r²SCAN+rVV10 gives Pu₄C₂Br₅ (C2/m) a free-carrier plasma frequency of 0.40 eV, a root mean square (RMS) electron velocity on the Fermi surface of 0.66 ×10⁵ m/s, a bulk resistivity × electron mean free path of 264 ×10⁻¹⁶ Ω m², a smallest intraband plasma frequency of 0.28 eV, a largest intraband plasma frequency of 0.52 eV and a best-axis ρλ of 174 ×10⁻¹⁶ Ω m².
r2SCAN meta-GGA gives BaSr2Zn4 (Immm) a free-carrier plasma frequency of 3.59 eV, a root mean square (RMS) electron velocity on the Fermi surface of 4.29 ×10⁵ m/s, a bulk resistivity × electron mean free path of 19.3 ×10⁻¹⁶ Ω m², a smallest intraband plasma frequency of 3.30 eV, a largest intraband plasma frequency of 3.81 eV and a best-axis ρλ of 16.3 ×10⁻¹⁶ Ω m².
r2SCAN meta-GGA gives TaPtZn (P6̄2m) a free-carrier plasma frequency of 3.45 eV, a root mean square (RMS) electron velocity on the Fermi surface of 3.85 ×10⁵ m/s, a bulk resistivity × electron mean free path of 19.0 ×10⁻¹⁶ Ω m², a smallest intraband plasma frequency of 1.83 eV, a largest intraband plasma frequency of 5.38 eV and a best-axis ρλ of 8.78 ×10⁻¹⁶ Ω m².
r2SCAN meta-GGA gives Ca₂Pd₄As₃P (P4̄m2) a free-carrier plasma frequency of 4.08 eV, a root mean square (RMS) electron velocity on the Fermi surface of 5.47 ×10⁵ m/s, a bulk resistivity × electron mean free path of 17.7 ×10⁻¹⁶ Ω m², a smallest intraband plasma frequency of 3.20 eV, a largest intraband plasma frequency of 4.46 eV and a best-axis ρλ of 14.6 ×10⁻¹⁶ Ω m².
r2SCAN meta-GGA gives Cu₉SbAs₂S₁₂ (I4̄2m) a free-carrier plasma frequency of 0.53 eV, a root mean square (RMS) electron velocity on the Fermi surface of 1.89 ×10⁵ m/s, a bulk resistivity × electron mean free path of 356 ×10⁻¹⁶ Ω m², a smallest intraband plasma frequency of 0.46 eV, a largest intraband plasma frequency of 0.56 eV and a best-axis ρλ of 328 ×10⁻¹⁶ Ω m².
r2SCAN meta-GGA predicts that HfCrSb4 (Cm) has a free-carrier plasma frequency of 2.48 eV, a root mean square (RMS) electron velocity on the Fermi surface of 3.47 ×10⁵ m/s, a bulk resistivity × electron mean free path of 30.4 ×10⁻¹⁶ Ω m², a smallest intraband plasma frequency of 1.76 eV, a largest intraband plasma frequency of 2.85 eV and a best-axis ρλ of 23.7 ×10⁻¹⁶ Ω m².
r2SCAN meta-GGA gives Mg₂PdIn₂ (I4₁/amd) a free-carrier plasma frequency of 6.88 eV, a root mean square (RMS) electron velocity on the Fermi surface of 10.2 ×10⁵ m/s, a bulk resistivity × electron mean free path of 11.0 ×10⁻¹⁶ Ω m², a smallest intraband plasma frequency of 6.65 eV, a largest intraband plasma frequency of 6.99 eV and a best-axis ρλ of 10.9 ×10⁻¹⁶ Ω m².
r2SCAN meta-GGA predicts that LaAuCd₂ (Cmcm) has a free-carrier plasma frequency of 3.52 eV, a root mean square (RMS) electron velocity on the Fermi surface of 4.83 ×10⁵ m/s, a bulk resistivity × electron mean free path of 20.2 ×10⁻¹⁶ Ω m², a smallest intraband plasma frequency of 3.20 eV, a largest intraband plasma frequency of 3.72 eV and a best-axis ρλ of 17.6 ×10⁻¹⁶ Ω m².